At the HSE level, Y3Cu2Ga9 in C2/m shows a DOS near E<sub>F</sub> (about ±0.4 eV) of 0.287 states/eV per atom.
At the r2SCAN+SOC level, a Pb-on-Bi substitution in BiCuPd<sub>6</sub> in P4/mmm (1/4 substitution) shows an energy of substitution of -0.2 eV.
At the GGA-PBEsol level, PdV in P4/nmm shows an average volume per atom of 14 Å3/atom.
According to MACE-MPA-0 (machine-learned potential), an Al-on-In substitution in InLa<sub>2</sub>NSr in P2/m (1/6 substitution) has an energy of substitution of 0.6 eV.